formula & system & functional & remark & result \\
\hline
atomistic model 2 of SiO$_2$ on the (111) surface of silicon & Si dangling bond (backed by three Si, a centre of the Pb family) (charge -1; 1.2 Å into the Si from the interface; nearest its centre are Si at 0.0 Å, Si at 2.4 Å and Si at 2.4 Å) in a stack & PBEsol on HSE06 geometries & atoms' shifts narrowly missed their lab check; one small model of the interface & initial-state Si 2p binding-energy shift caused by the defect (one atom 0.0 Å from the defect's centre) -1.05 eV; initial-state Si 2p binding-energy shift caused by the defect (mean over 3 atoms 2.4 Å from the defect's centre) -0.49 eV; initial-state O 1s binding-energy shift caused by the defect (one atom 3.5 Å from the defect's centre) -0.36 eV; initial-state O 1s binding-energy shift caused by the defect (one atom 3.6 Å from the defect's centre) -0.36 eV; initial-state Si 2p binding-energy shift caused by the defect (mean over 2 atoms 3.7 Å from the defect's centre) -0.38 eV; initial-state Si 2p binding-energy shift caused by the defect (one atom 3.8 Å from the defect's centre) -0.37 eV \\
amorphous Al2O3 on amorphous SiO2 & O vacancy with added H (charge -1; 1.4 Å into the amorphous Al2O3 from the interface; nearest its centre are H at 0.0 Å, Al at 1.7 Å and Al at 1.7 Å) in a stack & PBEsol on HSE06 geometries & atoms' shifts narrowly missed their lab check; one small model of the interface; includes a wider rearrangement of the stack & initial-state Si 2p binding-energy shift caused by the defect (one atom 3.3 Å from the defect's centre) -0.23 eV; initial-state O 1s binding-energy shift caused by the defect (one atom 3.4 Å from the defect's centre) -0.84 eV; initial-state O 1s binding-energy shift caused by the defect (one atom 3.5 Å from the defect's centre) 0.05 eV \\
Si3N4 on the polar faces of GaN & Si dangling bond (backed by three N) (charge +1; 4.9 Å into the amorphous Si3N4 from the interface at the N face (000-1) of GaN; nearest its centre are Si at 0.0 Å, N at 1.6 Å and N at 1.6 Å) in a stack & PBEsol on HSE06 geometries & atoms' shifts narrowly missed their lab check; one small model of the interface & initial-state Si 2p binding-energy shift caused by the defect (one atom 3.2 Å from the defect's centre) 0.55 eV; initial-state N 1s binding-energy shift caused by the defect (one atom 3.2 Å from the defect's centre) 0.43 eV; initial-state N 1s binding-energy shift caused by the defect (one atom 3.6 Å from the defect's centre, the lower in value of 2 sorts there) 0.40 eV; initial-state N 1s binding-energy shift caused by the defect (one atom 3.6 Å from the defect's centre, the higher in value of 2 sorts there) 0.53 eV \\
amorphous SiO$_2$ with a monoclinic HfO$_2$(001) overlayer & O vacancy with added 2 F (charge 0; 0.1 Å into the amorphous SiO2 from the interface; nearest its centre are F at 1.1 Å, F at 1.4 Å and Si at 2.0 Å) in a stack & PBEsol on HSE06 geometries & atoms' shifts narrowly missed their lab check; one small model of the interface; atoms move off their sites & initial-state Si 2p binding-energy shift caused by the defect (one atom 2.0 Å from the defect's centre) 0.48 eV; initial-state O 1s binding-energy shift caused by the defect (one atom 2.3 Å from the defect's centre) 0.32 eV; initial-state Hf 4f binding-energy shift caused by the defect (one atom 2.5 Å from the defect's centre) 0.02 eV; initial-state Hf 4f binding-energy shift caused by the defect (one atom 2.6 Å from the defect's centre) 0.35 eV; initial-state O 1s binding-energy shift caused by the defect (one atom 2.6 Å from the defect's centre) 1.37 eV; initial-state O 1s binding-energy shift caused by the defect (one atom 2.7 Å from the defect's centre) -0.02 eV \\
nitrided SiO2 on the polar faces of 4H-SiC & interstitial H (charge -1; 0.7 Å into the amorphous SiO2 from the interface at the Si face (0001) of 4H-SiC; nearest its centre are H at 0.0 Å, Si at 1.5 Å and H at 2.0 Å) in a stack & PBEsol on HSE06 geometries & atoms' shifts narrowly missed their lab check; one small model of the interface & initial-state Si 2p binding-energy shift caused by the defect (mean over 2 atoms 3.3 Å from the defect's centre, the lower in value of 2 sorts there) -0.41 eV; initial-state Si 2p binding-energy shift caused by the defect (one atom 3.3 Å from the defect's centre, the higher in value of 2 sorts there) -0.27 eV; initial-state Si 2p binding-energy shift caused by the defect (one atom 3.4 Å from the defect's centre, the lower in value of 2 sorts there) -0.49 eV; initial-state Si 2p binding-energy shift caused by the defect (one atom 3.4 Å from the defect's centre, the higher in value of 2 sorts there) -0.40 eV; initial-state N 1s binding-energy shift caused by the defect (one atom 3.4 Å from the defect's centre) -0.67 eV; initial-state O 1s binding-energy shift caused by the defect (one atom 3.5 Å from the defect's centre) -0.34 eV \\
HfO$_2$/SiO$_2$ on (001) Si$_{0.5}$Ge$_{0.5}$ coherently strained to silicon & Si dangling bond (backed by one Ge, one O and one Si) (charge 0; spin moment 1 μB; 0.4 Å into the Si0.5Ge0.5 from the Si0.5Ge0.5/SiO2 interface at the channel's lower face; nearest its centre are Si at 0.0 Å, O at 1.6 Å and Si at 2.3 Å) in a stack & PBEsol on HSE06 geometries & atoms' shifts narrowly missed their lab check; one small model of the interface; the alloy is an ordered stand-in & initial-state Si 2p binding-energy shift caused by the defect (one atom 0.0 Å from the defect's centre) 0.04 eV; initial-state O 1s binding-energy shift caused by the defect (one atom 1.6 Å from the defect's centre) 0.07 eV; initial-state Si 2p binding-energy shift caused by the defect (one atom 2.3 Å from the defect's centre) 0.05 eV; initial-state Ge 2p binding-energy shift caused by the defect (one atom 2.4 Å from the defect's centre) 0.01 eV; initial-state Si 2p binding-energy shift caused by the defect (one atom 3.2 Å from the defect's centre) 0.01 eV; initial-state Ge 2p binding-energy shift caused by the defect (one atom 3.7 Å from the defect's centre) 0.01 eV \\
SiO2 on the polar faces of GaN & O vacancy (charge 0; 4.1 Å into the amorphous SiO2 from the interface at the N face (000-1) of GaN; nearest its centre are Si at 1.2 Å, Si at 1.5 Å and O at 2.1 Å) in a stack & PBEsol on HSE06 geometries & atoms' shifts narrowly missed their lab check; one small model of the interface & initial-state Si 2p binding-energy shift caused by the defect (mean over 3 atoms 3.6 Å from the defect's centre) -0.01 eV; initial-state O 1s binding-energy shift caused by the defect (one atom 3.7 Å from the defect's centre) 0.01 eV \\
Si4O5N2 on Si(001) & O vacancy with added F (charge +1; 0.3 Å into the amorphous Si4O5N2 from the interface; nearest its centre are F at 0.1 Å, Si at 1.7 Å and Si at 2.0 Å) in a stack & PBEsol on HSE06 geometries & atoms' shifts narrowly missed their lab check; one small model of the interface & initial-state Si 2p binding-energy shift caused by the defect (one atom 3.9 Å from the defect's centre, the lower in value of 2 sorts there) 0.34 eV; initial-state Si 2p binding-energy shift caused by the defect (one atom 3.9 Å from the defect's centre, the higher in value of 2 sorts there) 0.46 eV; initial-state Si 2p binding-energy shift caused by the defect (one atom 4.1 Å from the defect's centre) 0.43 eV \\
ZrO2/SiO2 on Si(001) & interstitial H (charge -1; 2.8 Å into the amorphous SiO2 from the Si/SiO2 interface at the channel's upper face; nearest its centre are H at 0.0 Å, Si at 1.4 Å and O at 2.1 Å) in a stack & PBEsol on HSE06 geometries & atoms' shifts narrowly missed their lab check; one small model of the interface; atoms move off their sites & initial-state Si 2p binding-energy shift caused by the defect (one atom 3.4 Å from the defect's centre) -0.05 eV; initial-state Zr 3d binding-energy shift caused by the defect (one atom 3.7 Å from the defect's centre) -0.43 eV; initial-state Si 2p binding-energy shift caused by the defect (one atom 3.7 Å from the defect's centre) -0.13 eV; initial-state O 1s binding-energy shift caused by the defect (one atom 3.9 Å from the defect's centre) -0.06 eV \\
HfO$_2$ on (001) silicon & Si dangling bond (backed by two Si and one O) with P in place of the Si (charge -2; 0.4 Å into the Si from the interface; nearest its centre are P at 0.0 Å, Si at 2.2 Å and Si at 2.2 Å) in a stack & PBEsol on HSE06 geometries & atoms' shifts narrowly missed their lab check; one small model of the interface; includes a wider rearrangement of the stack & initial-state Si 2p binding-energy shift caused by the defect (one atom 3.7 Å from the defect's centre, the higher in value of 2 sorts there) -0.22 eV; initial-state O 1s binding-energy shift caused by the defect (one atom 3.7 Å from the defect's centre) -0.16 eV; initial-state Si 2p binding-energy shift caused by the defect (one atom 3.8 Å from the defect's centre) -0.16 eV; initial-state O 1s binding-energy shift caused by the defect (one atom 3.8 Å from the defect's centre) -0.23 eV; initial-state O 1s binding-energy shift caused by the defect (one atom 3.9 Å from the defect's centre, the lower in value of 2 sorts there) -0.20 eV; initial-state O 1s binding-energy shift caused by the defect (one atom 3.9 Å from the defect's centre, the higher in value of 2 sorts there) -0.07 eV \\
HfO2/SiO2 on Si0.75Ge0.25(001) strained to Si & P on Si's site with added H (charge 0; 1.9 Å into the Si0.75Ge0.25 from the Si0.75Ge0.25/SiO2 interface at the channel's upper face; nearest its centre are P at 1.3 Å, H at 1.3 Å and Si at 1.5 Å) in a stack & PBEsol on HSE06 geometries & atoms' shifts narrowly missed their lab check; one small model of the interface; the alloy is an ordered stand-in & initial-state Si 2p binding-energy shift caused by the defect (one atom 1.5 Å from the defect's centre) 0.20 eV; initial-state Si 2p binding-energy shift caused by the defect (one atom 2.0 Å from the defect's centre) 0.42 eV; initial-state Si 2p binding-energy shift caused by the defect (one atom 3.2 Å from the defect's centre) 0.49 eV; initial-state Si 2p binding-energy shift caused by the defect (one atom 3.3 Å from the defect's centre, the 3rd highest in value of 3 sorts there) -0.12 eV; initial-state Si 2p binding-energy shift caused by the defect (one atom 3.3 Å from the defect's centre, the 2nd highest in value of 3 sorts there) 0.06 eV; initial-state Si 2p binding-energy shift caused by the defect (one atom 3.3 Å from the defect's centre, the highest in value of 3 sorts there) 0.47 eV \\
Hf0.5Zr0.5O2/SiO2 on Si(001) & O vacancy (charge +2; 1.7 Å into the amorphous SiO2 from the SiO2/Hf0.5Zr0.5O2 interface nearest the channel's lower face; nearest its centre are O at 2.4 Å, Si at 2.5 Å and O at 2.6 Å) in a stack & PBEsol on HSE06 geometries & atoms' shifts narrowly missed their lab check; one small model of the interface & initial-state Si 2p binding-energy shift caused by the defect (one atom 3.5 Å from the defect's centre) 0.54 eV; initial-state Zr 3d binding-energy shift caused by the defect (one atom 3.5 Å from the defect's centre) 0.12 eV; initial-state O 1s binding-energy shift caused by the defect (one atom 3.6 Å from the defect's centre) 0.20 eV; initial-state O 1s binding-energy shift caused by the defect (one atom 3.7 Å from the defect's centre) 0.27 eV \\